At the DFT (PBEsol) level, ZrB2 (space group P6/mmm) (AlB2-type structure, in shear on (11-20) along [0001], other stresses relaxed) (remark: not checked against measurements; in r2SCAN an instability sets in before the peak) shows an engineering shear strain γm corresponding to the stress maximum of 29.7 %. At the RPBE level, orthorhombic NiSi (space group Pnma) (MnP-type, b < a < c, (001)[010] shear, all other stress components relaxed) (remark: not checked against measurements; not well converged with the k-mesh, so an early peak may not be real) shows an engineering shear strain γm corresponding to the stress maximum of 9.6 %. At the r2SCAN meta-GGA level, cubic Mo (space group Im3̄m) (fully relaxed (110)[001] shear deformation) (remark: not checked against measurements) shows an engineering shear strain γm corresponding to the stress maximum of 31.5 %. According to DFT (PBEsol), NiAl (space group Pm-3m) (in shear on (112) along [-1-11], other stresses relaxed) (remark: not checked against measurements) has an engineering shear strain γm corresponding to the stress maximum of 38.5 %. According to RPBE, cubic Si (space group Fd3̄m) (fully relaxed (001)[110] shear deformation) (remark: not checked against measurements) has an engineering shear strain γm corresponding to the stress maximum of 26.8 %. According to RPBE, cubic SrTiO₃ (space group Pm3̄m) (cubic perovskite, (110)[001] shear, remaining stress components relaxed) (remark: not checked against measurements; in r2SCAN the structure is unstable, or nearly so, even before it's strained; another distortion may set in much earlier; earlier instabilities weren't tested) has an engineering shear strain γm corresponding to the stress maximum of 42 %. At the r2SCAN meta-GGA level, HfO2 (space group P21/c) (baddeleyite structure, axes a < b < c, β = 100°, in shear on (011) along [-100], other stresses relaxed) (remark: not checked against measurements; the functionals may not fail in the same way) shows an engineering shear strain γm corresponding to the stress maximum of 15.8 %. At the DFT (PBEsol) level, hexagonal WC (space group P6̄m2) (WC-type, (0001)[11̄00] shear, other stress components relaxed) (remark: not checked against measurements) shows an engineering shear strain γm corresponding to the stress maximum of 15.7 %. According to DFT (PBEsol), hexagonal SiC (space group P6₃mc) (4H structure, (0001)[21̄1̄0] shear strain applied, other strain components free to relax) (remark: not checked against measurements) has an engineering shear strain γm corresponding to the stress maximum of 29.9 %. According to RPBE, MoSi2 (space group I4/mmm) (C11b structure, in shear on (010) along [100], other stresses relaxed) (remark: not checked against measurements; in r2SCAN an instability sets in before the peak) has an engineering shear strain γm corresponding to the stress maximum of 28 %. At the r2SCAN meta-GGA level, cubic Ag (space group Fm3̄m) (fully relaxed (111)[112̄] shear deformation) (remark: not checked against measurements; so low a stress is rough, and there may be a later peak) shows an engineering shear strain γm corresponding to the stress maximum of 14 %. At the DFT (PBEsol) level, cubic Al (space group Fm3̄m) (fully relaxed (111)[112̄] shear deformation) (remark: not checked against measurements; in r2SCAN an instability sets in before the peak) shows an engineering shear strain γm corresponding to the stress maximum of 19.5 %. At the RPBE level, cubic AlAs (space group F4̄3m) (fully relaxed (111)[112̄] shear deformation) (remark: not checked against measurements; another distortion may set in much earlier) shows an engineering shear strain γm corresponding to the stress maximum of 35 %. According to DFT (PBEsol), cubic Ge (space group Fd3̄m) (fully relaxed (111)[1̄1̄2] shear deformation) (remark: not checked against measurements; in r2SCAN an instability sets in before the peak) has an engineering shear strain γm corresponding to the stress maximum of 22.3 %. At the DFT (PBEsol) level, cubic Pt (space group Fm3̄m) (fully relaxed (001)[110] shear deformation) (remark: not checked against measurements; sensitive to the electronic smearing; in r2SCAN an instability sets in before the peak) shows an engineering shear strain γm corresponding to the stress maximum of 15.8 %. At the r2SCAN meta-GGA level, cubic MgO (space group Fm3̄m) (fully relaxed (001)[100] shear deformation) (remark: not checked against measurements) shows an engineering shear strain γm corresponding to the stress maximum of 24.5 %. According to RPBE, C (space group Fd-3m) (in shear on (110) along [001], other stresses relaxed) (remark: not checked against measurements) has an engineering shear strain γm corresponding to the stress maximum of 19.2 %. At the RPBE level, cubic CoSi₂ (space group Fm3̄m) (cubic fluorite, shear plane (001), shear direction [100], all other σij = 0) (remark: not checked against measurements; in r2SCAN an instability sets in before the peak) shows an engineering shear strain γm corresponding to the stress maximum of 27.3 %. According to DFT (PBEsol), hexagonal Ru (space group P6₃/mmc) (fully relaxed (101̄0)[1̄21̄0] shear deformation) (remark: not checked against measurements; in r2SCAN an instability sets in before the peak) has an engineering shear strain γm corresponding to the stress maximum of 17.5 %. According to DFT (PBEsol), cubic Nb (space group Im3̄m) (fully relaxed (001)[100] shear deformation) (remark: not checked against measurements; the crystal gives way abruptly) has an engineering shear strain γm corresponding to the stress maximum of 29.8 %. At the RPBE level, cubic GaAs (space group F4̄3m) (fully relaxed (110)[11̄0] shear deformation) (remark: not checked against measurements; another distortion may set in much earlier) shows an engineering shear strain γm corresponding to the stress maximum of 35 %. At the RPBE level, CdTe (space group F-43m) (in shear on (111) along [1-10], other stresses relaxed) (remark: not checked against measurements) shows an engineering shear strain γm corresponding to the stress maximum of 38.5 %. According to RPBE, cubic W (space group Im3̄m) (fully relaxed (110)[11̄1] shear deformation) (remark: not checked against measurements) has an engineering shear strain γm corresponding to the stress maximum of 17.5 %. At the DFT (PBEsol) level, rhombohedral LiNbO₃ (space group R3c) (LiNbO₃-type, (011̄2)[011̄1̄] shear, other stress components relaxed) (remark: not checked against measurements; the functionals may not fail in the same way) shows an engineering shear strain γm corresponding to the stress maximum of 15.8 %. At the RPBE level, hexagonal Si₃N₄ (space group P6₃/m) (β-Si₃N₄ structure, (112̄0)[0001] shear, other stress components relaxed) (remark: not checked against measurements) shows an engineering shear strain γm corresponding to the stress maximum of 27.1 %. At the RPBE level, TiSi2 (space group Fddd) (C54 structure, axes b < a < c, in shear on (001) along [010], other stresses relaxed) (remark: not checked against measurements; in r2SCAN an instability sets in before the peak) shows an engineering shear strain γm corresponding to the stress maximum of 24.5 %. According to DFT (PBEsol), WSi2 (space group I4/mmm) (C11b structure, in shear on (001) along [110], other stresses relaxed) (remark: not checked against measurements) has an engineering shear strain γm corresponding to the stress maximum of 28 %. According to r2SCAN meta-GGA, Rh (space group Fm-3m) (in shear on (111) along [11-2], other stresses relaxed) (remark: not checked against measurements) has an engineering shear strain γm corresponding to the stress maximum of 14 %.